Calculated properties

YRh2GaSi [P4/nmm] was studied in DFT-HSE06, where its calculated bandgap energy equals 0.00 eV.